Calculated properties

Al2GeSe in I-42d, (110) surface
functional: DFT-r2SCAN
remark: on (110), nearest to Al and Ge
H2 dissociation barrier relative to the adsorbed molecule at the r2SCAN level: 0.43 eV
r2SCAN E_act for surface dissociation of H2 (gas-phase initial state): 0.374 eV
transition-state energy E_TS for dissociative adsorption of H2 (r²SCAN): 0.37 eV

As3Ba4(100) slab in I-43d
functional: DFT-r2SCAN
remark: on (100), nearest to As and Ba
H2 dissociation barrier relative to the adsorbed molecule at the r2SCAN level: 0.15 eV
r2SCAN E_act for surface dissociation of H2 (gas-phase initial state): 0.049 eV
r2SCAN dissociative adsorption energy of H2 (adjacent fragments): -0.22 eV
transition-state energy E_TS for dissociative adsorption of H2 (r²SCAN): 0.05 eV

Cu3Ir4O12(310) slab in Im-3
functional: DFT-r2SCAN
remark: on the second side of (310), next to Cu and O
H2 dissociation barrier relative to the adsorbed molecule at the r2SCAN level: 0.42 eV
r2SCAN dissociative adsorption energy of H2 (adjacent fragments): -0.84 eV
transition-state energy E_TS for dissociative adsorption of H2 (r²SCAN): -0.05 eV

zircon-type lanthanum orthovanadate(100) slab
functional: DFT-r2SCAN
remark: on (100), next to La and O
H2 dissociation barrier relative to the adsorbed molecule at the r2SCAN level: 1.76 eV
r2SCAN E_act for surface dissociation of H2 (gas-phase initial state): 1.655 eV
r2SCAN dissociative adsorption energy of H2 (adjacent fragments): 1.39 eV
transition-state energy E_TS for dissociative adsorption of H2 (r²SCAN): 1.66 eV